Computed values

According to r2SCAN+rVV10, the (111) face of C₁₂H₁₆AgBF₄N₄O₂ (space group P4̄) (terminated by half a layer of H, with 2 H, half a layer of C, CN (out of CH₂N), H, C (out of CN) and H beneath, from the bulk band edges) has an ionization energy of 6.7 eV. According to r2SCAN, the (010) face of NdP₅ (space group P2₁/m) (terminated by half a layer of NdP, with P beneath, from the bulk band edges) (remark: 4f levels left out) has an EA of 4.3 eV. According to HSE06, a Pr vacancy in PrHo₃S₆ (space group P2₁/m) (remark: 4f levels left out) has a (-1/+1) level relative to the valence band maximum of 0.68 eV, a (-1/+1) level's depth below the conduction band minimum of 1.11 eV, a (-3/-1) level relative to the valence band maximum of 1.05 eV and a (-3/-1) level's depth below the conduction band minimum of 0.74 eV. According to r2SCAN, TlMo₆O₁₇ (space group P3̄m1) has a mean atomic volume of 16 Å^3/atom. At the r2SCAN+rVV10 level, the (001) face of Cs₃HgCl₅ (space group Pnma) (Cl-terminated, with Cl and 2 Cs beneath) shows a surface energy per unit area of 0.3 J/m2. At the r2SCAN level, a chemically disordered alloy of FeₓSn₁₋ₓPt₃ (x = 0.75) (space group Pm3̄m) shows a ΔHf of -0.3 eV per atom. At the r2SCAN level, the (0001) face of ScZrIn (space group P6₃/mmc) (terminated by half a layer of Zr, with ScIn beneath) shows an isotropic surface stress f (tensile positive) of 0.2 N/m. At the HSE06 level, the (001) face of mercuric cyanamide (HgCN₂) (space group P2₁/c) (N-terminated, with N and C beneath, from the bulk band edges) shows an EA of 2.5 eV. According to r2SCAN, the (101̄0) face of HoCuIn (space group P6̄2m) (terminated by half a layer of HoCuIn, with In beneath) has an isotropic surface stress f (tensile positive) of 0.8 N/m. According to r2SCAN, the (100) face of Ca₃NiAg (space group P2₁/m) (Ag-terminated, with Ca beneath) has an isotropic surface stress f (tensile positive) of 0.5 N/m. According to HSE06, the (101̄0) face of hexagonal chromium disilicide (terminated by 2 Si, with Si beneath, from the bulk band edges) has an ionization energy of 4.7 eV. At the r2SCAN+rVV10 with HSE06 band edges level, Li at an interstitial site in palladium thiophosphate (Pd₃P₂S₈) (space group P3̄m1) (optimal growth conditions for forming the defect) (remark: further charges may be stable) shows a defect formation energy at the valence band maximum (q = +1) of -0.46 eV.